beta-zirconium molybdate | r2SCAN meta-GGA | onset energy of strong light absorption (abs. coeff. 10/μm): 3.705 eV | power reflection coefficient at 589 nm: 17.29 % | 589 nm refractive index: 2.424 | extinction coefficient at 589 nm: 0.000 | 193 nm refractive index: 2.038
ilmenite NiTiO3 [R-3] | r2SCAN meta-GGA | onset energy of strong light absorption (abs. coeff. 10/μm): 2.786 eV | power reflection coefficient at 589 nm: 22.49 % | 589 nm refractive index: 2.804 | extinction coefficient at 589 nm: 0.002 | 193 nm refractive index: 2.037
lead zirconate [#167] | HSE06 hybrid DFT | onset energy of strong light absorption (abs. coeff. 10/μm): 4.327 eV | power reflection coefficient at 589 nm: 16.13 % | 589 nm refractive index: 2.342 | extinction coefficient at 589 nm: 0.000 | 193 nm refractive index: 2.883 | extinction coefficient at 193 nm: 1.520 [lab value: PbZrO3 (Pbam): refractive index 2.18 (at 589 nm, middle principal value)]
MgSn2O3 [C2/m] | HSE06 hybrid DFT | onset energy of strong light absorption (abs. coeff. 10/μm): 3.040 eV | power reflection coefficient at 589 nm: 17.15 % | 589 nm refractive index: 2.414 | extinction coefficient at 589 nm: 0.000 | 193 nm refractive index: 1.598 | extinction coefficient at 193 nm: 1.282
Lu4Te3S4 [C2/m] | DFT (PBEsol) | onset energy of strong light absorption (abs. coeff. 10/μm): 1.450 eV | power reflection coefficient at 589 nm: 34.88 % | 589 nm refractive index: 3.603 | extinction coefficient at 589 nm: 0.972 | 193 nm refractive index: 1.921 | extinction coefficient at 193 nm: 2.003
Ca<sub>2</sub>Pb<sub>4</sub>Te<sub>2</sub>Se<sub>3</sub>S [#47] | r2SCAN meta-GGA | onset energy of strong light absorption (abs. coeff. 10/μm): 1.902 eV | power reflection coefficient at 589 nm: 42.22 % | 589 nm refractive index: 4.526 | extinction coefficient at 589 nm: 0.892 | 193 nm refractive index: 0.968 | extinction coefficient at 193 nm: 1.944
magnesium telluride [#225] | SCAN | onset energy of strong light absorption (abs. coeff. 10/μm): 2.921 eV | power reflection coefficient at 589 nm: 26.80 % | 589 nm refractive index: 3.147 | extinction coefficient at 589 nm: 0.000 | 193 nm refractive index: 1.559 | extinction coefficient at 193 nm: 2.805
cotunnite HfO2 [Pnma] | DFT (PBEsol) | onset energy of strong light absorption (abs. coeff. 10/μm): 5.133 eV | power reflection coefficient at 589 nm: 18.03 % | 589 nm refractive index: 2.476 | extinction coefficient at 589 nm: 0.000 | 193 nm refractive index: 3.270 | extinction coefficient at 193 nm: 1.025 [lab value: HfO2 (phase not stated): refractive index 1.95 (infrared)]